We ran G0W0@r2SCAN, before the exciton on W2Ba3O9 [R-3c] and found that its calculated band gap by G0W0, before the exciton is 5.64 eV.
We ran G0W0@r2SCAN, before the exciton on ordered SrSe0.5S0.5 [R-3m] and found that its calculated band gap by G0W0, before the exciton is 4.13 eV.